crystal; space group; theory; result
PdHfGe; P-62m; DFT (r2SCAN); "calculated density 11.75 g cm⁻³; signed distance to the hull of all other phases (positive above) 37 meV atom⁻¹; cohesive energy E_c 5.60 eV/atom; total density of states (TDOS) at E_F 0.25 per eV per atom"
GaFe3N; R-3m; DFT (r2SCAN); volume 11.1 Å³ per atom